Computed values

DFT (PBEsol) predicts that V3GaC (Pm-3m) has a min. optical phonon freq. at Γ (imag. as negative) of 183.0 cm^-1. PET-OMat-S (machine-learned potential) predicts that Fe3PtMn4 (Pmmm) has a min. optical phonon freq. at Γ (imag. as negative) of 81.42 cm^-1. MACE-MPA-0 (machine-learned potential) predicts that Zr5O8 (R-3m) (remark: doubtful: it relaxed to a cell whose proportions differ from the given one's by over 8%) has a min. optical phonon freq. at Γ (imag. as negative) of -38.41 cm^-1. SevenNet-0 (machine-learned potential) gives YNiSi (I4_1md) a min. optical phonon freq. at Γ (imag. as negative) of 92.57 cm^-1.